First-principles data

reaction cyclo[CH(Si)CHCHCHCH]* → (Cp)* + Si* on Si-terminated ZrSi2(021) (axes c < a < b) | harmonic transition-state theory on rev-vdW-DF2 (remark: this method missed its lab check on barriers; the saddle has no imaginary mode on a rigid slab) | decadic logarithm of the forward rate coefficient in s⁻¹ at 200 °C 9.1 | decadic logarithm of the forward rate coefficient in s⁻¹ at 300 °C 9.7 | decadic logarithm of the forward rate coefficient in s⁻¹ at 400 °C 10.0 | 300 °C reverse rate constant per site at unit coverages, log10(k/s⁻¹) 8.4
reaction Mo((CH3)3CN)2(N(CH3)2)2* + O* → Mo(CH3C(CH2)(CH3)N)((CH3)3CN)(N(CH3)2)2* + OH* on Mo(110) precovered with 9.1 O per nm², surface cell area 1.75 nm² | harmonic transition-state theory on optB88-vdW//rev-vdW-DF2 (remark: the same calculation in rev-vdW-DF2 missed its lab check on clean surfaces' barriers; the layer rearranges into a higher form than its reference, and a lower one may exist; may be too fast, as any rise to the separated fragments isn't counted) | log10 of the forward rate constant in s⁻¹ at 200 °C, per site at unit coverages -4.4 | log10 of the forward rate constant in s⁻¹ at 300 °C, per site at unit coverages -1.3 | log10 of the forward rate constant in s⁻¹ at 400 °C, per site at unit coverages 0.9
the reaction Al(Me-amd)Cl* → AlCl* + Me-amd* on Al/Sc-terminated Al3Sc(111), Me-amd: N,N'-dimethylacetamidinate | harmonic transition-state theory on rev-vdW-DF2 (remark: this method missed its lab check on barriers) | decadic logarithm of the forward rate coefficient in s⁻¹ at 200 °C 7.1 | decadic logarithm of the forward rate coefficient in s⁻¹ at 300 °C 7.8 | decadic logarithm of the forward rate coefficient in s⁻¹ at 400 °C 8.3 | 300 °C reverse rate constant per site at unit coverages, log10(k/s⁻¹) 10.9
SiF2N(CH3)2* → N(CH3)2* + SiF2* on Ni-terminated δ-Ni2Si(100) (b < a < c) | harmonic transition-state theory on rev-vdW-DF2 (remark: this method missed its lab check on barriers) | decadic logarithm of the forward rate coefficient in s⁻¹ at 200 °C 0.9 | decadic logarithm of the forward rate coefficient in s⁻¹ at 300 °C 3.1 | decadic logarithm of the forward rate coefficient in s⁻¹ at 400 °C 4.7
reaction Cu(Me-amd)* → Cu* + Me-amd* on Al-terminated θ-CuAl2(001), Me-amd: N,N'-dimethylacetamidinate | harmonic transition-state theory on rev-vdW-DF2 (remark: this method missed its lab check on barriers; no saddle, as the path falls straight to the products) | decadic logarithm of the forward rate coefficient in s⁻¹ at 200 °C 7.9 | decadic logarithm of the forward rate coefficient in s⁻¹ at 300 °C 8.5 | decadic logarithm of the forward rate coefficient in s⁻¹ at 400 °C 9.0 | log10 of the reaction probability per incident gas molecule at 300 °C 0.0
Mo(OH)Cl4* → MoOCl4* + H* on the Si-terminated (10-11) surface of hexagonal MoSi2 | harmonic transition-state theory on optB88-vdW//rev-vdW-DF2 (remark: the same calculation in rev-vdW-DF2 missed its lab check on barriers; the surface itself rearranges) | decadic logarithm of the forward rate coefficient in s⁻¹ at 200 °C 4.8 | decadic logarithm of the forward rate coefficient in s⁻¹ at 300 °C 6.3 | decadic logarithm of the forward rate coefficient in s⁻¹ at 400 °C 7.3 | 300 °C reverse rate constant per site at unit coverages, log10(k/s⁻¹) 1.1
the reaction CCHCHC* → CHCHC* + C* on Si/Ti-terminated C54-TiSi2(131) (axes a < b < c) | harmonic transition-state theory on RPBE//rev-vdW-DF2 (remark: the saddle has no imaginary mode on a rigid slab; the barrier may be too low, as DFT didn't follow the whole path) | decadic logarithm of the forward rate coefficient in s⁻¹ at 200 °C -4.5 | decadic logarithm of the forward rate coefficient in s⁻¹ at 300 °C -1.4 | decadic logarithm of the forward rate coefficient in s⁻¹ at 400 °C 0.8
the reaction SiHOC(CH3)(CHC(CH3)(O))* → SiOC(CH3)(CHC(CH3)(O))* + H* on Ru/Si-terminated CsCl-type RuSi(110) | harmonic transition-state theory on rev-vdW-DF2 (remark: this method missed its lab check on barriers) | decadic logarithm of the forward rate coefficient in s⁻¹ at 200 °C 6.0 | decadic logarithm of the forward rate coefficient in s⁻¹ at 300 °C 7.5 | decadic logarithm of the forward rate coefficient in s⁻¹ at 400 °C 8.5 | 300 °C reverse rate constant per site at unit coverages, log10(k/s⁻¹) 8.3